First-principles data

Within r2SCAN on HSE06 geometries, Sn on Hf's site next to a vacancy of O in monoclinic HfO2 (P21/c) (charge +1, spin 1/2, on the O site with 3 Hf at a mean 2.08 Å, about C1 symmetry, nucleus: O with 2 Hf at 2.04 to 2.12 Å and 1 Sn at 2.07 Å, 2.07 Å from the atom with the most spin) (remark: this charge is never the stable one; in a test radical the isotropic part was over 25% off the all-electron value) is found to have an isotropic ¹⁷O hyperfine coupling a of -67.8 MHz and an axial ¹⁷O hyperfine coupling b (A∥ = a + 2b) of -13.7 MHz.